DFT results

crystal	symmetry	case	theory	result
SnAs	I4mm, No. 107	(100) face, film thickness 9.9 Å	DFT (r2SCAN)	average nearest-neighbor distance ⟨d_NN⟩ 2.688 angstrom; distance between the top and bottom atomic planes of the slab 7.835 angstrom; shortest interatomic distance 2.666 angstrom
Ni3Cu	C2/m	(010) surface, 3.7 Å film	DFT-PBEsol	average nearest-neighbor distance ⟨d_NN⟩ 2.337 angstrom; distance between the top and bottom atomic planes of the slab 2.438 angstrom; shortest interatomic distance 2.257 angstrom
GaRhLa	P4/nmm, No. 129	(100) face, film thickness 4.3 Å	DFT (r2SCAN)	average nearest-neighbor distance ⟨d_NN⟩ 2.562 angstrom; distance between the top and bottom atomic planes of the slab 2.509 angstrom; shortest interatomic distance 2.526 angstrom
ZnYSbO	P4/nmm, No. 129	(100) face, film thickness 8.1 Å	DFT (r2SCAN)	average nearest-neighbor distance ⟨d_NN⟩ 2.375 angstrom; distance between the top and bottom atomic planes of the slab 6.609 angstrom; shortest interatomic distance 2.098 angstrom
Cu₈Pd	I4/mmm, No. 139	(100) face, film thickness 3.8 Å	DFT (r2SCAN)	average nearest-neighbor distance ⟨d_NN⟩ 2.441 angstrom; distance between the top and bottom atomic planes of the slab 2.420 angstrom; shortest interatomic distance 2.376 angstrom
FeWV₂	Fm3̄m, No. 225	(110) face, film thickness 8.3 Å	DFT (r2SCAN)	average nearest-neighbor distance ⟨d_NN⟩ 2.463 angstrom; distance between the top and bottom atomic planes of the slab 6.306 angstrom; shortest interatomic distance 2.373 angstrom
Zn₆Ir₂Mg	-	thin film exposing the (112̄0) face, ~7 Å thick ({10-10} of the parent hexagonal lattice), outermost Zn replaced by Ag	DFT-PBEsol	average nearest-neighbor distance ⟨d_NN⟩ 2.591 angstrom; thickness excluding van der Waals radii 6.613 angstrom; substituent–host nearest-neighbor distance in the film 2.605 angstrom
HfGa₂CdO₆	P3̄m1, No. 164	(112̄0) face, film thickness 6.8 Å	hybrid DFT (HSE06)	average nearest-neighbor distance ⟨d_NN⟩ 1.921 angstrom; distance between the top and bottom atomic planes of the slab 5.475 angstrom; shortest interatomic distance 1.771 angstrom
Ba2ZnNAs	P21/m	(010) surface, 4.1 Å film	hybrid DFT (HSE06)	average nearest-neighbor distance ⟨d_NN⟩ 2.182 angstrom; distance between the top and bottom atomic planes of the slab 3.144 angstrom; shortest interatomic distance 1.831 angstrom
NiHf₂AsP	P6₃/mmc, No. 194	(101̄0) face, film thickness 6.5 Å	DFT (r2SCAN)	average nearest-neighbor distance ⟨d_NN⟩ 2.404 angstrom; distance between the top and bottom atomic planes of the slab 5.021 angstrom; shortest interatomic distance 2.062 angstrom
Zr6Ga2Al	-	(10-10) film, about 13 Å thick (on the ordered crystal's own axes), with Zn for the outermost Ga	DFT-PBEsol	average nearest-neighbor distance ⟨d_NN⟩ 2.787 angstrom; thickness excluding van der Waals radii 11.13 angstrom; substituent–host nearest-neighbor distance in the film 2.720 angstrom
Co₆ZrSi₆	P6/mmm, No. 191	(101̄1) face, film thickness 11.0 Å	DFT-PBEsol	average nearest-neighbor distance ⟨d_NN⟩ 2.328 angstrom; distance between the top and bottom atomic planes of the slab 9.847 angstrom; shortest interatomic distance 2.258 angstrom